{"formula": "Ag₃KRb₂Sb₂", "sg": "#166", "xc": "mBJ", "mean electron effective mass [m_e]": 0.40}
{"formula": "Sn₃HfO₈", "sg": "#21", "xc": "LAK", "mean electron effective mass [m_e]": 0.34}
{"formula": "Al₃InP₂SbAs", "sg": "#8", "case": "+2% biaxial strain in the (100) plane, other dimensions held", "xc": "optPBE-vdW", "mean electron effective mass [m_e]": 0.12}
{"formula": "SiH4", "sg": "I-43m", "case": "-0.8% biaxial strain in the (111) plane", "xc": "optPBE-vdW", "remark": "doubtful", "mean electron effective mass [m_e]": 0.98}
{"formula": "FrK2NbO4", "sg": "I-42m", "xc": "SCAN+rVV10", "mean electron effective mass [m_e]": 0.52}
{"formula": "SnSeO", "sg": "#144", "case": "-1% biaxial strain in the (0001) plane", "xc": "LDA", "mean electron effective mass [m_e]": 0.26}
{"formula": "pyrite-type SiN₂", "case": "+2.4% uniaxial strain along [001]", "xc": "r²SCAN", "mean electron effective mass [m_e]": 0.62}
{"formula": "Ga₂Mg₃O₆", "sg": "#160", "xc": "r²SCAN", "mean electron effective mass [m_e]": 0.31}
{"formula": "C18H4Cl4N4S4", "sg": "P-1", "case": "at 2 GPa", "xc": "HSEsol", "remark": "doubtful", "mean electron effective mass [m_e]": 0.91}
{"formula": "CaAgTeF", "sg": "P4/nmm", "case": "+0.5% uniaxial strain along [001]", "xc": "TASK", "mean electron effective mass [m_e]": 0.37}
{"formula": "Ga₅Sb₂AsS₃", "sg": "#25", "xc": "GGA-PBEsol", "remark": "doubtful: the gap is so narrow that the bands may be inverted", "mean electron effective mass [m_e]": 0.21}
{"formula": "Nb₂FeS₆", "sg": "#8", "xc": "r²SCAN+D3(BJ)", "remark": "doubtful", "mean electron effective mass [m_e]": 0.52}
{"formula": "monoclinic ZrO2", "sg": "P21/c", "case": "-3% uniaxial strain along [001]", "xc": "GGA-PBEsol", "mean electron effective mass [m_e]": 1.53}
{"formula": "red lead", "sg": "#55", "case": "+0.5% uniaxial strain along [100]", "xc": "optB88-vdW", "mean electron effective mass [m_e]": 0.61}
{"formula": "Cs₃SbO₄", "sg": "#44", "xc": "PBEsol+D3", "mean electron effective mass [m_e]": 0.40}
{"formula": "Hf2Sn3S4Se6", "sg": "P3m1", "case": "-0.75% biaxial strain in the (0001) plane", "xc": "r²SCAN+D3(BJ)", "mean electron effective mass [m_e]": 0.49}
{"formula": "Li8SnGeO8", "sg": "Amm2", "case": "+3% shear strain between [010] and [001]", "xc": "r²SCAN", "mean electron effective mass [m_e]": 0.61}
{"formula": "Cu₂YLaO₄", "sg": "#164", "xc": "r²SCAN", "mean electron effective mass [m_e]": 0.87}
{"formula": "B₆As₅Sb", "sg": "#6", "case": "-3% biaxial strain in the (100) plane, other dimensions held", "xc": "TASK", "mean electron effective mass [m_e]": 0.29}
{"formula": "AlMg₂NaSe₄", "sg": "#121", "xc": "SG4", "mean electron effective mass [m_e]": 0.20}
{"formula": "ScOI", "sg": "C2/m", "xc": "SCAN+rVV10", "mean electron effective mass [m_e]": 1.55}
{"formula": "AlB2N3", "sg": "Cm", "case": "at 1.5 GPa", "xc": "r²SCAN+rVV10", "mean electron effective mass [m_e]": 0.91}
{"formula": "C₁₄H₈N₂Se₃", "sg": "#29", "case": "at 8 GPa", "xc": "rVV10", "mean electron effective mass [m_e]": 1.70}
{"formula": "C₆H₅FN₂", "sg": "#2", "case": "at 4.5 GPa", "xc": "HSE06+D3(BJ)", "remark": "doubtful", "mean electron effective mass [m_e]": 3.55}